Computed values

Task: estimate the r2SCAN result for TiP2 [Pnma].
Answer: mean CLTE (1000 K) 11.7 ppm/K and mean CLTE (1300 K) 11.8 ppm/K

Q: What does r2SCAN give for Ag₃Ga₂AlSe₆ [I-4]?
A: The mean CLTE (1000 K) is 6.8 ppm/K and the mean CLTE (1300 K) is 6.9 ppm/K.